TaC (tantalum monocarbide) [No. 225], Zn at an interstitial site (Zn_{i})
functional: optB86b-vdW on r²SCAN geometries
remark: not checked against measurements
Zn defect formation energy (reference: elemental bulk Zn): 8.14 eV